Simulation summary

rev-vdW-DF2 run on monoclinic WI₄Br₂ [C2/m, no. 12] finished: density ρ = 5.98 g/cm³, signed distance to the hull of all other phases (positive above) = 4 meV/atom, DOS(EF) = 0.05 per eV per atom